Simulation summary

Formula; Symmetry; Case; Theory; Remark; Result; lab value
Sc₈O₇; #225; -; DFT (r2SCAN); -; "elastic shear modulus 85 GPa; Young's modulus E 218 GPa"; -
PdCaNa₈(111) slab; #63; -; DFT (r2SCAN); -; work function Φ 2.90 eV; -
CsCl-type nickel beryllide; -; -; DFT (r2SCAN); -; "spin polarization of the current (negative for minority spin) 0.00 %; lowest plasma frequency ωp along any direction 6.54 eV; free-carrier plasma frequency along the direction where it is highest 6.54 eV; ρλ product 7.6 10⁻¹⁶ Ω m²; ρλ along the best axis 7.6 10⁻¹⁶ Ω m²; ρλ figure of merit along the least favorable axis 7.6 10⁻¹⁶ Ω m²"; -
W₃O₈; #65; -; r²SCAN+U; -; mean atomic volume 11.4 A^3/atom; -
dilithium telluride(112̄2) slab; #194; -; r²SCAN+rVV10; -; γ_surf 0.26 J/m²; -
Ru₄BaO₈; #87; double counting: following, bands: r2scan, kelvin: 600; r²SCAN+DMFT at 600 K, paramagnetic, with an assumed rate for phonons; with mostly assumed scattering; "dc resistivity ρ at T = 600 K (DMFT) 286 micro-ohm cm; S (DMFT, 600 K) 0.0 μV K⁻¹"; -
Ru₃MoGe₃Si; #146; -; DFT (r2SCAN); -; E_form -0.27 eV/atom; -
LiBa2Zr(PO4)3; P63; -; hybrid DFT (HSE06); -; computed energy gap 5.55 eV; -
ordered Ge₀.₅Si₀.₅; #186; -; DFT (r2SCAN); -; r2SCAN high-frequency relative permittivity 12.89; -
Ga6GeAs4Se5; Imm2; wavelength: 580, thickness: 500, diameter: 5, bias: 0, gap: HSE06, bands: semilocal; HSE06, with r²SCAN's spin-orbit correction; -; computed bandgap of the photodiode absorber 1.26 eV; -
Au₆Ag₉KRb₂(110) slab; #62; -; DFT (r2SCAN); -; work function Φ 3.83 eV; -
CsKZn2As2; P-3m1; -; r²SCAN+rVV10; -; bulk modulus B0 37 GPa; -
Tb₁₂P₃Se₁₀; #166; -; DFT (r2SCAN); -; "width of the transparency window above the lowest plasmon 0.00 eV; width of the spectral range with hyperbolic behavior 0.00 eV; C*ab 20; color coordinate L* 44; redness (a*) 15; CIE 1976 colour parameter b* -13"; -
lithium indium ditelluride; #33; -; G₀W₀@r²SCAN; -; "minimum direct gap from r²SCAN-based G₀W₀ 2.78 eV; difference between the direct and fundamental band gaps (G0W0 from r2SCAN) 0.00 eV"; LiInTe2 (tetragonal, I-42d): band gap = 1.5 eV (direct)
SnAl₄Ga₂LiAs₇; #160; -; DFT (r2SCAN); -; "ρ 4.22 g cm⁻³; energy relative to the most stable decomposition products 15 meV per atom; atomisation energy per atom 3.52 eV/atom"; -
ZrHfScN₃(010) slab; #44; -; DFT (r2SCAN); -; γ_surf 1.63 J/m²; -